Computed values

C14H18N4O12Zn (P-1) | r2SCAN+rVV10 | electron DOS mass mde: 2.7 mₑ | effective conduction band density of states (300 K): 1.1e+20 cm^-3 | energy of the next conduction band above the lowest one: 0.30 eV | mh*: 8.7 mₑ | density-of-states mass md* for holes: 11 mₑ | VB effective density of states at room temperature: 9.2e+20 cm^-3
15R-ZnS (R3m) | r²SCAN | B/G: 2.21 | speed of longitudinal sound waves: 5.51 km s⁻¹ | shear-wave speed cs: 2.93 km s⁻¹ | Debye sound velocity vD: 3.27 km s⁻¹ | Debye temperature: 361 K | κ_min: 0.87 W/(m·K) [measured: ZnS (cubic, F-43m): Debye temperature 315 K (300 K); ZnS (sphalerite, F-43m): transverse speed of sound 2.56 km/s (mean value for mineral); ZnS (β, F-43m): longitudinal speed of sound 5.51 km/s]
ordered PbHf0.2Ti0.8O3 (Cm) | r²SCAN | ΔE_hull: 12 meV atom⁻¹ | cohesive energy per atom: 5.85 eV per atom | theoretical density: 8.26 g/cc | energy of formation including the spin-orbit interaction: -2.514 eV per atom
AlGaV (I4/mmm) | r²SCAN | absorptive part of the interband relative permittivity at 3 eV: 24 | absorptive part of the interband relative permittivity at 5 eV: 17
inverse Heusler GaCrFe2 | r²SCAN | Fe 3d PDOS at EF (states/eV/Fe atom): 0.88 | Cr 3d PDOS at EF (states/eV/Cr atom): 0.99 | Ga 4s PDOS at EF (states/eV/Ga atom): 0.020 | Ga 4p PDOS at EF (states/eV/Ga atom): 0.20
In4Rh2Ru (I4/mmm) | r²SCAN | colour parameter L*: 79 | a* value: 0.00 | b* coordinate in CIELAB colour space: 9 | chroma in the CIE L*a*b* colour space: 9
Ca2Au7Zn12 (P-3) | r²SCAN | Drude plasma frequency: 5.07 eV | rms band velocity at the Fermi level: 7.51 ×10⁵ m/s | bulk resistivity × electron mean free path: 15.3 ×10⁻¹⁶ Ω m² | lowest plasma frequency ωp: 4.54 eV | maximum Drude plasma frequency: 6.00 eV | product of resistivity and electron mean free path along the most favourable axis: 11.1 ×10⁻¹⁶ Ω m²
Sn3Rh4Sr2 (Cmce) | r²SCAN | hyperbolic spectral bandwidth Δ(ħω): 0.00 eV | average interband ε₂ between 800 and 2500 nm: 44